When monoclinic Mo₈Nb₂Ta in C2/m, No. 12 (+2% biaxial strain in the (001) plane) is calculated with DFT-PBEsol, the volume is 16 Å³/atom.

We ran MS-PBEl on MgB4 in Pnma (+3.6% biaxial strain in the (001) plane) and found that its E_strained − E_unstrained is 21.01 meV per atom and its mean in-plane stress σ∥ (positive = tensile) is 10.15 GPa.

We ran TM on tetragonal Rh₃Hf₂ in I4/mmm, No. 139 (remark: doubtful: it includes the strain energy of another functional's geometry) and found that its enthalpy of formation is -0.8 eV per atom.

When tetragonal Co₂FeMn₃ in P4/mmm, No. 123 is calculated with MACE-MPA-0 (machine-learned potential) (remark: without LO-TO splitting), the maximum zone-center phonon frequency (no LO-TO splitting) is 234 1/cm.